DFT results

InGaZnO4 (amorphous, low density, 5.53 g/cm³), O atom (bonded to 2 In and 2 Zn; 3.74 Å from the defect) at an O vacancy holding two H (charge +2; as one H on metal and a hydroxyl; the missing O was bonded to 4 In; nearest metals In at 2.3 Å, In at 2.3 Å, In at 2.3 Å, In at 2.6 Å and Ga at 3.6 Å)
functional: HSE06 on r2SCAN geometries
remark: such values missed their lab check; a learned potential made the glass
¹⁷O quadrupole coupling C_Q (eQV_zz/h): 1.11 MHz